Simulation summary

At the DD-PBE0 level, a single water molecule incorporated molecularly or as two hydroxyl groups in melt-quenched amorphous InGaZnO4 (270 K/ps) (mean over sites beside voids, Fermi level at the conduction band minimum, against water vapour) (remark: a learned potential made the glass; not checked against measurements, and a related check on crystals missed; without dispersion) shows a formation energy (charge 0, as two hydroxyls) of -1.41 eV and a formation energy (charge 0, as a whole molecule) of -0.70 eV.

At the DFT-HSE06 level, F_N defect in a freestanding h-BN monolayer (remark: such sites, shapes and spins missed their lab check) shows a total spin magnetization for charge state 0 of 0.0 μ_B, a nearest-neighbour F–B distance in charge state 0 of 1.34 Å, a Bader charge on F (q = 0) of -0.87 e, a total spin magnetization for charge state -1 of 1 μ_B, a nearest-neighbour F–B distance in charge state -1 of 1.34 Å and a Bader charge on F (q = -1) of -0.88 e.

According to PBEsol ΔSCF on r2SCAN+rVV10 geometries, an F atom (bonded to Ta; accepting an H bond from O; one of 5 alike) of intact adsorbed TaF5 on hydroxylated (0001) surface of α-Al2O3 with a bridging OH density of 15.3 nm⁻² (surface coverage 0.73 nm⁻²) (remark: its lab check passed, but had no case like this; a bond of the surface opens) has a F 1s BE (vs. E_vac of the adsorbate-free surface, one-point calibration to experiment) of 690.17 eV.

According to LAK with a full core hole on r2SCAN geometries, the O atom (of those within 4 Å) whose 1s level changes most at an O vacancy (charge +2) in indium gallium oxide (amorphous, 3 In per 1 Ga) (remark: such values missed their lab check; a learned potential made the glass; some sites include a lasting rearrangement of the glass) has a mean O K-edge absorption centroid energy of the 4 O atoms bonded to 3 In and 1 Ga (window 528–548 eV, broadening 1 eV, energy scale calibrated to the measured peak of ZnO) of 538.35 eV, a normalized first moment of the O K-edge absorption spectrum over 528–548 eV (1 eV broadening, calibrated to the measured ZnO peak, 4-site average for O bound to 4 In) of 538.13 eV, a ΔE_onset at the O K absorption edge (same atom, with defect minus without), mean over 16 sites of -0.12 eV, a shift in the O K-edge onset energy relative to the same atom in the defect-free structure, lowest value among 16 sites of -0.78 eV, a shift in the O K-edge onset energy relative to the same atom in the defect-free structure, highest value among 16 sites of 0.31 eV and a variability (1 SD) of the O K-edge absorption threshold shift across 16 sites of 0.26 eV.

According to LAK on r2SCAN geometries, an In atom (neighbours O at 2.03, 2.09, 2.10, 2.13 and 2.32 Å; nearest metal In at 3.10 Å; 2.57 Å from the defect) at interstitial H (charge +1; as a hydroxyl; nearest metals In at 2.6 Å, In at 2.7 Å, In at 2.9 Å, In at 3.0 Å and In at 3.2 Å) in indium zinc oxide (amorphous, 5 In per 1 Zn) (remark: such values missed their lab check, which had only other elements; a learned potential made the glass) has an indium-115 quadrupolar coupling C_Q of -301 MHz and a quadrupole asymmetry parameter η of 0.39.

At the RPBE + dilute-defect thermodynamics with r2SCAN vibrations level, a Mo_i center in cubic Mo3Si (space group Pm-3n) (in an interstitial hole (non-split), lowest formation energy among the sites found) (remark: not checked against measurements) shows a base-10 logarithm of the equilibrium number of defects per lattice site at 400 °C in the stoichiometric compound of -48.1, a log10 of the equilibrium defect site fraction (per lattice site) at 400 °C, 0.2 at.% Mo excess of -46.0 and a log10 of the equilibrium defect site fraction (per lattice site) at 400 °C, 0.2 at.% Si excess of -50.2.

At the harmonic transition-state theory on optB88-vdW//rev-vdW-DF2 level, dissociation of adsorbed AlH(CH3)2 into Al(CH3)2* and H* on Al-terminated θ-CuAl2(001) (remark: the same calculation in rev-vdW-DF2 missed its lab check on barriers) shows a decadic logarithm of the forward rate coefficient in s⁻¹ at 200 °C of 7.5, a decadic logarithm of the forward rate coefficient in s⁻¹ at 300 °C of 8.4, a decadic logarithm of the forward rate coefficient in s⁻¹ at 400 °C of 9.1, a lg(k_rev/s⁻¹) at 300 °C, site-normalised, unit coverages of 13.1 and a log10 of the reactive uptake coefficient per gas-surface collision at T = 300 °C of 0.0.

According to r2SCAN-D4//ωB97X-D3(BJ), electron-attachment-induced dissociation of gaseous GaBr into Br⁻ and a neutral gallium atom (remark: not checked against measurements) has an E_th (thermochemical, 0 K) of 0.92 eV.